Task: estimate the PBEsol ΔSCF on r2SCAN+rVV10 geometries result for a surface Co atom (bonded to 9 Co, and to Ge of the adsorbate; level with the adsorbate-free surface's top heavy atom) beside the adsorbed product of the step GeH4 → GeH3* + H* on adsorbate-free Co(0001) (adsorption density 1.19 nm⁻²) (remark: its lab check passed, but had no case like this; the product may have lower forms; about the mean of a spin-split line).
Answer: binding energy offset of the cobalt 2p3/2 photoemission peak from the substrate's own peak -0.17 eV